First-principles data

According to HSE06, Cs2S [#62] has an electronic dielectric constant of 3.66, a real part of the refractive index of 1.91, a Δn of 0.027, a normal-incidence reflectivity from ε∞ of 0.098 and a clamped-ion polarisability of 13.1 Å³ per formula unit. According to HSE06, HoSI [#59] has an electronic dielectric constant of 4.42, a real part of the refractive index of 2.10, a Δn of 0.202, a normal-incidence reflectivity from ε∞ of 0.126 and a clamped-ion polarisability of 12.7 Å³ per formula unit. At the r2SCAN level, Ga3AlO6 [#2] shows an electronic dielectric constant of 3.55, an ionic contribution to the dielectric constant of 6.78, a real part of the refractive index of 1.89, a Δn of 0.031, a normal-incidence reflectivity from ε∞ of 0.094 and a clamped-ion polarisability of 11.2 Å³ per formula unit. According to HSE06, MnInAlF6 [P312] has an electronic dielectric constant of 2.33, a real part of the refractive index of 1.53, a Δn of 0.005, a normal-incidence reflectivity from ε∞ of 0.043 and a clamped-ion polarisability of 10.6 Å³ per formula unit.